Crystal & Space group & Method & Mean distance from Ta to its 12 nearest neighbours [Å] \\
\hline
Al$_6$TiTa & #65 & DFT-PBEsol & 2.813 \\